Computed values

Within RPBE//rev-vdW-DF2, the reaction Mo(acac)3* → Mo(CH$_3$C(O)CC(CH$_3$)O)(acac)2* + H* on Mo(110) precovered with 14.3 Al per nm² (1.75 nm² cell, acac: acetylacetonate) (remark: the clean surface was searched harder than the layer; it binds differently on the clean surface) is found to have a transition-state destabilisation relative to the clean surface, both energies referenced to the gas (positive = less stable) of 3.08 eV.

the reaction RuF5* + B* → RuF4* + BF* on Ru(0001) precovered with 23.6 B per nm² (simulation cell of 1.02 nm² in the surface plane) was studied in optB88-vdW//rev-vdW-DF2 (remark: the same calculation in rev-vdW-DF2 missed its lab check on clean surfaces' barriers; the layer has a lower arrangement that the search missed; the surface itself rearranges; the search may have missed a lower arrangement of the layer; only an estimate, as no saddle converged), where its transition-state destabilisation relative to the clean surface, both energies referenced to the gas (positive = less stable) equals -1.15 eV.

Within r²SCAN+rVV10//rev-vdW-DF2, the reaction Ir(CH2CHCHCH2)(Cp)* → Ir(CH2CHCCH2)(Cp)* + H* on Ir(211) precovered with 7.7 NH per nm² (1.82 nm² cell) (remark: the same calculation in rev-vdW-DF2 missed its lab check on clean surfaces' barriers; the barrier may be too high, as the path starts above the reactants' lowest state; the clean surface was searched harder than the layer; it binds differently on the clean surface) is found to have a transition-state destabilisation relative to the clean surface, both energies referenced to the gas (positive = less stable) of 3.33 eV.